First-principles data

## otherwise bare Si(001)-(2×1), reaction SiHCl* → SiH* + Cl* (decomposition of an adsorbed fragment; the group's Cl moves to a surface Si atom that is two bonds from its site) bridging the two atoms of one dimer (Si and Si), 2.36 nm² cell
rev-vdW-DF2//r2SCAN+rVV10 results
remark: r2SCAN+rVV10 missed its lab check on barriers
reaction barrier: 0.62 eV
barrier for the reverse reaction: 0.60 eV

## α-quartz SiO₂(0001) with a geminal silanol density of 9.7 × 10^14 OH/cm², etch step (*O)2Si(OH)2 + COF2(g) → (*O)2SiF(OH) + COF(OH)(g) (COF2 replacing OH), 1.44 nm² cell
r2SCAN+rVV10 results
remark: this method missed its lab check on barriers
reaction barrier with respect to the adsorbed reactant: 1.06 eV
TS energy relative to separated reactants: 0.71 eV
reverse activation barrier relative to the adsorbed products: 2.01 eV
overall barrier including desorption (largest rise from any state to a later one): 1.06 eV